PBE+D3 predicts that ordered In$_{0.5}$Ga$_{0.5}$Se (#160) has an energy of formation of -0.58 eV per atom. DFT-PBE gives In$_{7}$P$_{5}$As$_{2}$ (#160) (under biaxial strain of +1.5% in the (0001) plane, other dimensions fixed) an energy relative to the unstrained cell of 4.996 meV/atom and a mean in-plane stress, positive in tension of 1.905 GPa. PBEsol+D3(BJ)+SOC gives PTaC$_{2}$ (#160) a volume of 11.3 Å³ per atom. r2SCAN+rVV10 gives GeBi$_{3}$SbS$_{7}$ (#156) a mean electron mass of 0.25 electron masses. DFT-PBE gives TiNb3Co8 (P-4m2) (remark: doubtful: it includes the strain energy of another functional's geometry) an energy of formation of -0.18 eV per atom. DFT-r2SCAN predicts that CdZn$_{2}$O$_{3}$ (#44) (-1.5% (001) biaxial strain) has an energy relative to the unstrained cell of 1.469 meV/atom and a mean in-plane stress, positive in tension of -1.223 GPa. PET-OMat-S+D3(BJ) (machine-learned potential) predicts that ordered WSe$_{1.75}$S$_{0.25}$ (#8) has a volume of 19.7 Å³ per atom. GLLB-SC predicts that PbAl$_{2}$TiO$_{6}$ (#121) has a computed band gap of 1.88 eV. DFT (LDA) predicts that ordered PtSe$_{1.5}$Te$_{0.5}$ (#156) (-2.4% (0001) biaxial strain) has a computed band gap of 0.00 eV. WC gives InBeN (Cmce) (remark: doubtful: it includes the strain energy of another functional's geometry) an energy of formation of -0.51 eV per atom. DFT-PBEsol gives SbTe (#225) (cell parameters taken from BiTe) a mean distance to the nearest neighbour of 3.198 Å and a mean distance from the Sb site to its 6 nearest neighbours of 3.198 Å. DFT-PBE predicts that BiBPAs (#160) (remark: doubtful) has a mean Fermi velocity of 5.850 10⁵ m/s. GFN1-xTB (tight binding) gives ordered W$_{0.5}$Mo$_{0.5}$S$_{2}$ (#12) a hole mass (harmonic mean over directions) of 0.804 m_e. DFT-PBEsol gives ordered PtS$_{1.75}$Te$_{0.25}$ (#160) a computed smallest direct gap of 0.843 eV. MEAM (force field) gives Co$_{5}$Pd$_{3}$ (#12) a shear modulus (Hill average) of 104.4 GPa, a Young's modulus (Hill average) of 277.5 GPa, a Poisson's ratio (Hill average) of 0.329, a longitudinal speed of sound in a polycrystal of 6.399 km/s, a transverse speed of sound in a polycrystal of 3.231 km/s and an elastic Debye temperature of 461.8 K. DFT (LDA) predicts that PbBe$_{2}$Ge$_{2}$ (#129) (+3% axial strain in the [100] direction) (remark: doubtful: the k-mesh, or the interpolation on it, may be too coarse) has a density of states within about 0.2 eV of the Fermi level of 0.229 states/eV per atom. DFT-PBE predicts that TaNbAs2O10 (Pm) (on the lattice of TaNbV2O10) has a computed band gap of 0.00 eV. DFT-PBE predicts that WTiV$_{2}$O$_{8}$ (#6) has a density of states within about 0.4 eV of the Fermi level of 0.388 states/eV per atom, a spin polarisation near the Fermi level of 69.28 % and a largest spin moment on one atom of 1.546 μB. DFT-PBEsol gives MoGeSi (#107) a density of states within about 0.2 eV of the Fermi level of 0.127 states/eV per atom. DFT-PBEsol predicts that MnFeCoNi (Pmm2) has an energy of formation of 0.00 eV per atom. rVV10 gives ordered W$_{0.5}$Mo$_{0.5}$SeTe (#187) (+1.5% axial strain in the [1-100] direction) a computed smallest direct gap of 0.627 eV. DFT (LDA) gives LaCoO$_{3}$ (#74) (-1.5% (010) biaxial strain) a net moment of 0.00 μB per atom. In the lab, LaCoO3 (perovskite, pseudocubic) shows a saturation moment per atom of 0.7 μB (10 K, per Co, at 25 kOe in plane; epitaxial film, tensile-strained on SrTiO3/Si(100), SQUID magnetometry). DFT-PBE predicts that a sheet of CuCl$_{2}$ has a mean distance to the nearest neighbour of 2.277 Å, a height between the outermost atoms of 2.769 Å, a shortest distance from Cu to its first shell of neighbours of 2.277 Å and a longest distance from Cu to its first shell of neighbours of 2.277 Å. DFT-PBE predicts that Mn2AlP (P21) has a volume of 11.9 Å³ per atom.